Simulation summary

[r²SCAN] Ca2 N3 Nb1 [Cmc21, orthorhombic]: effective mass of electrons = 1.30 m_0